{"formula": "amorphous InGaZnO4 with 0.9 oxygen atoms per nm² of its clean surface exchanged for bromine at 2 Br per O", "case": "1.16 nm² cell", "xc": "rev-vdW-DF2//r2SCAN+rVV10", "remark": "one patch of a glass that a learned potential made", "shift of the vacuum level from the unmodified surface (against the potential deep in the slab) [eV]": 0.07}